Calculations on arsenic incorporated on the oxygen sublattice in monoclinic hafnium oxide (O site with Hf coordination number 3 and average bond distance 2.08 Å, supercell moment 1 μB for charge +2, 0 μB for charge +1, metastable atomic arrangement for charge +1) with DD-r²SCAN (remark: it has rearranged away from the named sites; one charge is never the lowest (negative U); the host also self-traps holes; such values missed their lab check) yield a vertical luminescence energy for valence-band hole capture, initial defect charge +1 of 2.25 eV and a vertical optical transition energy for hole ionization at q = +2 of 4.15 eV.

With HISS, we obtain for a germanium vacancy paired with an interstitial fluorine atom in zinc-blende SiGe [F-43m] (chemically ordered alloy, total spin moment of 0 μ_B in the +1 charge state and 1 μ_B in the 0 charge state) (remark: the same atoms are lower as another defect; one charge is never the lowest (negative U); such values missed their lab check) a vertical emission energy for radiative capture of an electron by the defect in charge state +1 of 0.91 eV, a vertical photoionization energy for electron emission from charge state 0 of 1.31 eV and a vertical optical transition energy for hole ionization at q = +1 of 0.44 eV.

With DFT-r2SCAN, we obtain for a gallium vacancy in beta-gallium oxide (Ga site with O coordination number 4 and average bond distance 1.84 Å, supercell moment 1 μB for charge -2, 0 μB for charge -3, metastable atomic arrangement for charge -3) (remark: one charge is never the lowest (negative U); the host also self-traps holes; such energies were too low in their lab check) a vertical luminescence energy for valence-band hole capture, initial defect charge -3 of 0.66 eV and a vertical optical transition energy for hole ionization at q = -2 of 2.64 eV.

Calculations on selenium at a substitutional site paired with selenium at a substitutional site in diamond cubic silicon [Fd-3m] (M_tot = 1 μ_B at q = +1, M_tot = 0 μ_B at q = 0) with DFT-HSE06 (remark: depends on the cell's size; such energies were too low in their lab check) yield a vertical emission energy for radiative capture of an electron by the defect in charge state +1 of 0.12 eV, a vertical photoionization energy for electron emission from charge state 0 of 0.15 eV, a vertical luminescence energy for valence-band hole capture, initial defect charge 0 of 0.99 eV and a vertical optical transition energy for hole ionization at q = +1 of 1.02 eV.